Simulation summary

* isolated slab with 6 metal-atom layers built from bulk P42/nmc ZrO2 in the (100) orientation, indexed on a 3.6 × 3.6 × 5.2 Å cell, bare: LDA on r2SCAN+rVV10 geometries (remark: not checked against measurements) energy of the crystal that it was cut from relative to the bulk monoclinic (P21/c) phase 54.7 meV per cation
* a free-standing (011) film of 4 cation layers cut from polar orthorhombic (Pca21) Hf0.5Zr0.5O2, polar axis c, Hf and Zr in alternate planes, bare: r2SCAN+rVV10 (remark: not checked against measurements) energy of the crystal that it was cut from relative to the bulk monoclinic (P21/c) phase 38.7 meV per cation